TiPdNiAl (space group F-43m), (110) surface, 12.8 Å film by EAM (force field) → surface energy 1.28 J/m²
Co2AgCu (space group I4/mmm), (100) surface, 8.9 Å film by vdW-DF (remark: doubtful: it includes the strain energy of another functional's geometry) → surface energy 1.44 J/m²
V8Mo (space group I4/mmm, No. 139), (100)-oriented surface, slab thickness = 13.4 Å by LDA (remark: doubtful: it includes the strain energy of another functional's geometry) → surface energy 2.95 J/m²
Ti3Se (space group I-4), (110) surface, 14.2 Å film by r2SCAN → surface energy 1.56 J/m²
Pt5Al (space group Cmmm, No. 65), (010)-oriented surface, slab thickness = 5.8 Å by LDA (remark: doubtful: it includes the strain energy of another functional's geometry) → surface energy 2.16 J/m²
CrPt5 (space group P4/mmm), (110) surface, 3.8 Å film by MS1 (remark: doubtful: it includes the strain energy of another functional's geometry) → surface energy 2.41 J/m²
Ni6Zn2C (space group Fm-3m, No. 225), (111)-oriented surface, slab thickness = 8.3 Å by r2SCAN → surface energy 2.14 J/m²
Y6CSe5 (space group C2/m, No. 12), (010)-oriented surface, slab thickness = 17.8 Å by r2SCAN → surface energy 0.87 J/m²